Simulation summary

Formula & System & Method & Boron-11 quadrupole coupling constant (QCC) [MHz] & Quadrupolar asymmetry parameter η_Q & Spin-up minus spin-down electron count in the atom's Voronoi cell [electrons] & s-projected spin magnetization within the atom's PAW sphere [electrons] & PAW-sphere p spin population of the atom [electrons] \\
\hline
zincblende BN & C–C complex (C_{B}–C_{B}), charge +1, spin 1/2, about Cs symmetry, nucleus: B with 4 N at 1.55 to 1.57 Å, 2.34 Å from the atom with the most spin & HSE06 & 0.34 & 0.53 & 0.022 & 0.004 & 0.009 \\